Simulation summary

1. BaHfN2 in P21/c: r²SCAN+rVV10 B0 69 GPa
2. CaScHf2ON3 in P4/nmm: GGA-PBEsol B0 203 GPa
3. MgZr8Al2Pb3SnN4 in No. 6: r²SCAN B0 100 GPa
4. K24Hg4BiAsTe10 in No. 160: r²SCAN+rVV10 B0 16 GPa
5. VSiAs in No. 62: GGA-PBEsol B0 159 GPa
6. SrCaRh4 in P-3m1: r²SCAN B0 127 GPa
7. Lu2ZnSe4 in No. 186: r²SCAN+rVV10 B0 65 GPa
8. Li2CuAl in F-43m: r²SCAN B0 58 GPa
9. CaTa2Ru3 in No. 123: r²SCAN B0 152 GPa
10. Cm3TaO7 in No. 62: r²SCAN B0 130 GPa
11. Ga6Al7Sb13 in No. 146: r²SCAN+rVV10 B0 57 GPa
12. Hf5TaC4 in No. 12: r²SCAN B0 194 GPa
13. Pt2Si3 in No. 62: r²SCAN B0 165 GPa
14. Nb3GaSi5 in No. 5: r²SCAN B0 176 GPa
15. BaIr4Al4 in No. 123: r²SCAN+rVV10 B0 56 GPa
16. Li2V7Si4S16 in No. 1: r²SCAN+rVV10 B0 65 GPa
17. BiGeTe2 in No. 164: r²SCAN+rVV10 B0 32 GPa
18. TiSiSe in P4/nmm: GGA-PBEsol B0 122 GPa
19. HgIn2SnP4 in I-4: GGA-PBEsol B0 66 GPa
20. Mn2Co5Si12 in I4/mmm: r²SCAN B0 155 GPa
21. TiV2ZnC2 in R-3m: r²SCAN B0 181 GPa
22. Mg3TeSe2 in No. 63: r²SCAN+rVV10 B0 61 GPa
23. V4Ni12Cu3Zn in No. 11: r²SCAN B0 217 GPa
24. PN2H in No. 19: r²SCAN B0 67 GPa